Calculated properties

## CsAuPaTe3 (Cmcm)
r2SCAN+rVV10 shifted to the HSE06 gap results
calculated onset above band gap: 0.08 eV
onset of direct absorption at 10 per μm: 2.91 eV
direct absorption at 589 nm: 1.7 per μm
efficiency of an ideal solar cell 0.5 μm thick by direct absorption: 20.8 %